Calculated properties

r2SCAN with HSE06 band edges predicts that V_Co in half-Heusler ZrCoBi has a transition level above valence band (+1/0) of 1.29 eV and a transition level below conduction band (+1/0) of 0.03 eV.
r2SCAN with HSE06 band edges predicts that O_i in Au2(Se2O5)(SeO3)2 [No. 15] has a transition level above valence band (+1/0) of 0.49 eV, a transition level below conduction band (+1/0) of 2.49 eV, a transition level above valence band (0/-2) of 2.92 eV and a transition level below conduction band (0/-2) of 0.06 eV.
r2SCAN+rVV10 with HSE06 band edges predicts that Cu_Sb in chalcostibite CuSbS2 (remark: further charges may be stable) has a transition level above valence band (-1/-2) of 0.20 eV, a transition level below conduction band (-1/-2) of 1.42 eV, a transition level above valence band (-2/-4) of 1.23 eV and a transition level below conduction band (-2/-4) of 0.39 eV.
r2SCAN+rVV10 with HSE06 band edges predicts that V_Se in ordered CdTe0.75Se0.25 [No. 215] (remark: further charges may be stable) has a transition level above valence band (+2/0) of 0.88 eV and a transition level below conduction band (+2/0) of 0.56 eV.
hybrid DFT (HSE06) gives interstitial H in CdO [Fm-3m] a transition level above valence band (+1/0) of 0.90 eV and a transition level below conduction band (+1/0) of 0.00 eV.
r2SCAN with HSE06 band edges gives Sn_Bi in Bi3TaO7 [No. 2] (Wyck. 2i, x/a = 0.27, y/b = 0.54, z/c = 0.87) a transition level above valence band (+1/-1) of 1.48 eV and a transition level below conduction band (+1/-1) of 2.24 eV.
hybrid DFT (HSE06) predicts that the N_S-Nb_Mo complex in molybdenite (MoS2) [No. 194] has a transition level above valence band (0/-1) of 0.27 eV, a transition level below conduction band (0/-1) of 1.16 eV, a transition level above valence band (-1/-2) of 0.82 eV and a transition level below conduction band (-1/-2) of 0.62 eV.
r2SCAN with HSE06 band edges gives F on O's site in HfAs8O18 [C2/c] (site 8f at 0.2 0.44 0.56) a transition level above valence band (+1/-1) of 2.73 eV and a transition level below conduction band (+1/-1) of 2.41 eV.
hybrid DFT (HSE06) predicts that a vanadium atom occupying a titanium lattice site in baddeleyite-type TiO2 [No. 14] has a transition level above valence band (+1/0) of 1.54 eV, a transition level below conduction band (+1/0) of 2.30 eV, a transition level above valence band (0/-1) of 2.36 eV and a transition level below conduction band (0/-1) of 1.48 eV.
PBE0 gives the N_O-Li_i complex in monoclinic HfO2 [No. 14] (remark: N_O–Li_i(+5) may not be converged) a transition level above valence band (+5/+3) of 1.70 eV.
PBE0 gives the Al_Ge-N_O complex in tetragonal GeO2 a transition level above valence band (-1/-2) of 3.43 eV.
PBE0 predicts that the Ti_Hf-V_Hf complex in zircon-type HfSiO4 (remark: the host may rearrange around Ti_Hf–v_Hf(+2); the host may rearrange around Ti_Hf–v_Hf(+1)) has a transition level above valence band (+2/+1) of 1.13 eV.